1. LiICl2 in No. 194: r²SCAN E_form -1.13 eV atom⁻¹
2. rubidium iron selenide Rb2FeSe2 in No. 72: PET-OMat-S (machine-learned potential) E_form -0.78 eV atom⁻¹
3. magnesium aluminum lead oxide MgAl2PbO6 in No. 164: rev-vdW-DF2 E_form -2.34 eV atom⁻¹
4. intermetallic Ta8Re in No. 139: PET-OMat-S (machine-learned potential) E_form -0.11 eV atom⁻¹
5. rubidium potassium sodium arsenide Rb4KNaAs2 in No. 187: r²SCAN E_form -0.44 eV atom⁻¹
6. Bi4S2SeTe3 in No. 44: MACE-MPA-0 (machine-learned potential) E_form -0.09 eV atom⁻¹
7. intermetallic ZnPd2In in No. 225: GGA-PBEsol E_form -0.52 eV atom⁻¹
8. manganese gallium silicide Mn3Ga2Si in No. 65: GGA-PBEsol E_form -0.19 eV atom⁻¹
9. C22H2F10O2S3 in P-1: MS1 (remark: doubtful: it includes the strain energy of another functional's geometry) E_form -0.43 eV atom⁻¹
10. Cs2GaH4F in P4/mmm: r²SCAN E_form -0.76 eV atom⁻¹
11. barium chromium fluoride BaCrF6 in No. 166, spins ferromagnetic: GGA-PBEsol E_form -3.09 eV atom⁻¹
12. intermetallic MnCo2Ni in No. 119: r²SCAN E_form -0.04 eV atom⁻¹
13. molybdenum vanadium rhenium telluride Mo2VReTe8 in No. 44: rev-vdW-DF2 E_form -0.21 eV atom⁻¹
14. intermetallic Mg3Pt3Zn2 in No. 71: HSE (remark: doubtful: it includes the strain energy of another functional's geometry) E_form -0.78 eV atom⁻¹
15. GaAl5P4As2 in No. 8: GGA-PBEsol E_form -0.49 eV atom⁻¹
16. Ti2Fe2RhNiAl2 in No. 115: r²SCAN (remark: doubtful: it includes the strain energy of another functional's geometry) E_form -0.57 eV atom⁻¹